crystal, space group, method, result
La4SnGeN, No. 63, r2SCAN, mean net atomic charge of La from Bader analysis 1.45 e; mean net atomic charge of Sn from Bader analysis -1.99 e; mean net atomic charge of Ge from Bader analysis -2.01 e; mean net atomic charge of N from Bader analysis -1.79 e
Th2CuAuAl6, P4mm, r2SCAN, partial DOS of Th 6d states at EF per eV and Th atom 0.57; partial DOS of Th 5f states at EF per eV and Th atom 0.40; partial DOS of Cu 3d states at EF per eV and Cu atom 0.088; partial DOS of Au 5d states at EF per eV and Au atom 0.058; partial DOS of Al 3p states at EF per eV and Al atom 0.20
rhombohedral Ni3Se2, R32, r2SCAN, maximum ρλ over the transport axes 18.4 ×10⁻¹⁶ Ω m²
CaAg6Ga6, No. 71, r2SCAN, absorption cross section per unit volume of a small sphere in water from 400 to 700 nm 12 μm²/μm³; absorption cross section per unit volume of a small sphere in water from 700 to 1350 nm 2.7 μm²/μm³